DFT results

- V6WFe (Amm2): DFT (r2SCAN) formation enthalpy -0.04 eV per atom
- ScCo₄Ge₆ (I4̄2m): DFT (r2SCAN) formation enthalpy -0.24 eV per atom
- Mg4Ag15Sn (P4/mmm): DFT (r2SCAN) formation enthalpy -0.09 eV per atom
- LaYCuSi₃ (Fmmm): DFT (r2SCAN) formation enthalpy -0.80 eV per atom
- KMgInCl₄ (P2₁/m): r2SCAN+rVV10 formation enthalpy -1.84 eV per atom
- Mg₃Hf₂ (R3̄m): DFT (r2SCAN) formation enthalpy 0.03 eV per atom
- Sc₆CoRh₂ (Fmmm): DFT (r2SCAN) formation enthalpy -0.52 eV per atom
- Ni₃IrSe₈ (P3̄m1): r2SCAN+rVV10 formation enthalpy -0.35 eV per atom